With PET-OMat-S (machine-learned potential), we obtain for CuCo (R-3m, rhombohedral) a bulk modulus K of 166 GPa.
With HSE06, we obtain for the neutral La vacancy in LuLaCs2S4 (P-3m1, trigonal) (periodic cell with 32 atoms) a calculated largest energy gap near the Fermi level of 2.214 eV, a calculated ε(lowest unoccupied) − ε(highest occupied) of 0.000 eV, a total spin magnetic moment of the cell of 3 μ_B and a largest atomic spin magnetic moment of 0.308 μ_B.